{"compound": "Ti5Nb3CN7", "space_group": "Cm", "system": "Ta substituting for Nb (site 2 of 2), 1 in 6", "method": "MACE-MPA-0 (machine-learned potential)", "ΔE_sub [eV]": -0.13}
{"compound": "ScRhNiZn", "space_group": "F-43m", "system": "Fe substituting for Ni, 1 in 8", "method": "optPBE-vdW", "ΔE_sub [eV]": 0.87}
{"compound": "BaRhAl6", "space_group": "P4/mmm", "system": "thallium substituting for aluminum (TlAl) (next to 5 Al), 1 out of 24", "method": "BLYP", "remark": "doubtful: it includes the strain energy of another functional's geometry", "ΔE_sub [eV]": 0.68}
{"compound": "Pd12In3Sn", "space_group": "P4/mmm", "system": "cadmium substituting for indium (CdIn) (site 1 of 2), 1 out of 6", "method": "N12", "remark": "doubtful: it includes the strain energy of another functional's geometry", "ΔE_sub [eV]": 0.84}
{"compound": "SrHf3N4", "space_group": "P63/mmc", "system": "O substituting for N (6-fold site), 1 in 24", "method": "DFT (PBEsol)", "ΔE_sub [eV]": -1.34}
{"compound": "Y2Rh3Sn5", "space_group": "P2_1", "system": "aluminum substituting for tin (AlSn) (site 5 of 5), 1 out of 20", "method": "r²SCAN+D3(BJ)", "remark": "doubtful: it includes the strain energy of another functional's geometry", "ΔE_sub [eV]": 0.18}
{"compound": "Ti4SnTe8", "space_group": "R-3m", "system": "antimony substituting for tellurium (SbTe) (4-fold site), 1 out of 16", "method": "DFT (PBEsol)", "remark": "doubtful", "ΔE_sub [eV]": 0.71}
{"compound": "RhTeBr", "system": "oxygen substituting for bromine (OBr) in a sheet, 1 out of 12", "method": "HSE06 hybrid DFT", "ΔE_sub [eV]": 1.47}
{"compound": "Cs3HSe2O8", "space_group": "C2/m", "system": "potassium substituting for cesium (KCs) (9-fold site), 1 out of 6", "method": "SOGGA", "remark": "doubtful: it includes the strain energy of another functional's geometry", "ΔE_sub [eV]": 0.29}
{"compound": "Y2MnS4", "space_group": "Cmc2_1", "system": "arsenic substituting for sulfur (AsS) (site 4 of 4), 1 out of 16", "method": "vdW-DF2", "remark": "not the ground state; doubtful: it includes the strain energy of another functional's geometry", "ΔE_sub [eV]": 3.28}
{"compound": "HfZr2C3", "space_group": "I4/mmm", "system": "O substituting for C (next to 4 Hf and 2 Zr), 1 in 15", "method": "DFT (PBEsol)", "ΔE_sub [eV]": -4.27}
{"compound": "Ti4InBiN2", "space_group": "P-6m2", "system": "P substituting for N, 1 in 8", "method": "DFT (PBEsol)", "ΔE_sub [eV]": 2.04}
{"compound": "Hg2STe", "space_group": "P-4m2", "system": "Sb substituting for Te, 1 in 8", "method": "MACE-MPA-0 (machine-learned potential)", "ΔE_sub [eV]": 0.78}
{"compound": "wolframite-type InVO4", "space_group": "P2/c", "system": "phosphorus substituting for indium (P_{In}), 1 out of 4", "method": "HSE06 hybrid DFT", "remark": "doubtful: it includes the strain energy of another functional's geometry", "ΔE_sub [eV]": -2.49}
{"compound": "Sr2PtNSb", "space_group": "P4/mmm", "system": "Y substituting for Sr, 1 in 12", "method": "DFT (PBEsol)", "ΔE_sub [eV]": -0.15}
{"compound": "Ir5Rh", "space_group": "Amm2", "system": "silver substituting for rhodium (AgRh), 1 out of 6", "method": "r²SCAN+D3(BJ)-ATM", "ΔE_sub [eV]": 1.38}
{"compound": "MgS", "space_group": "Pmmn", "system": "Au substituting for Mg (site 2 of 2), 1 in 24", "method": "HSE06 hybrid DFT", "ΔE_sub [eV]": 4.29}
{"compound": "Au7ZnIn2Sb2", "space_group": "Fmmm", "system": "copper substituting for gold (CuAu) (6-fold site), 1 out of 14", "method": "DFT (PBEsol)", "remark": "doubtful: it relaxed to a cell whose proportions differ from the given one's by over 8%", "ΔE_sub [eV]": 0.53}
{"compound": "Sc3CoPd2", "space_group": "P4/mmm", "system": "nickel substituting for cobalt (NiCo), 1 out of 4", "method": "DFT (PBEsol)", "ΔE_sub [eV]": -0.22}
{"compound": "chalcopyrite CuAlSe2", "space_group": "I-42d", "system": "mercury substituting for aluminum (HgAl), 1 out of 8", "method": "r²SCAN+D3(BJ)+SOC", "ΔE_sub [eV]": 2.25}
{"compound": "MoCoGa", "space_group": "F-43m", "system": "manganese substituting for cobalt (MnCo), 1 out of 8", "method": "DFT (PBEsol)", "remark": "doubtful", "ΔE_sub [eV]": 1.00}
{"compound": "NbS", "space_group": "P-3m1", "system": "titanium substituting for niobium (TiNb), 1 out of 18", "method": "r2SCAN meta-GGA", "ΔE_sub [eV]": -1.18}
{"compound": "Sn2Ge2Se3Te", "space_group": "Pm", "system": "Bi substituting for Se (site 4 of 6), 1 in 12", "method": "DFT-LDA", "remark": "doubtful: it includes the strain energy of another functional's geometry", "ΔE_sub [eV]": 1.59}
{"compound": "2H-TaSe2", "space_group": "P6_3/mmc", "system": "lanthanum substituting for tantalum (LaTa), 1 out of 8", "method": "HSE06+D3(BJ)", "ΔE_sub [eV]": 0.14}
{"compound": "HfCrRuAl", "space_group": "F-43m", "system": "Mo substituting for Cr, 1 in 8", "method": "r2SCAN meta-GGA", "ΔE_sub [eV]": 0.95}
{"compound": "Hg5Zn2Se7", "space_group": "P1", "system": "arsenic substituting for selenium (AsSe) (site 2 of 4), 1 out of 14", "method": "r2SCAN meta-GGA", "ΔE_sub [eV]": 1.41}
{"compound": "L21 NbRu2Al", "system": "vanadium substituting for niobium, 1 out of 8", "method": "HSE06 hybrid DFT", "ΔE_sub [eV]": 0.22}
{"compound": "Ba2GeAs2", "space_group": "P2_1/c", "system": "silicon substituting for arsenic (SiAs) (site 2 of 2), 1 out of 16", "method": "DFT-LDA", "remark": "doubtful: it includes the strain energy of another functional's geometry", "ΔE_sub [eV]": 1.97}
{"compound": "Ba4Ta2O9", "space_group": "P6_3/m", "system": "lead substituting for tantalum (PbTa), 1 out of 4", "method": "BEEF-vdW", "ΔE_sub [eV]": 9.48}
{"compound": "ScPdNiSi3", "space_group": "C2/m", "system": "indium substituting for palladium (InPd), 1 out of 8", "method": "DFT (PBEsol)", "ΔE_sub [eV]": 1.80}
{"compound": "CuCoSnS4", "space_group": "Imma", "system": "iron substituting for cobalt (FeCo), 1 out of 4", "method": "r²SCAN+rVV10", "remark": "doubtful: it includes the strain energy of another functional's geometry", "ΔE_sub [eV]": 0.53}
{"compound": "AgC4NH3I", "space_group": "P-1", "system": "aluminum substituting for carbon (AlC) (site 3 of 4), 1 out of 16", "method": "DFT-LDA", "remark": "doubtful: it includes the strain energy of another functional's geometry", "ΔE_sub [eV]": 1.82}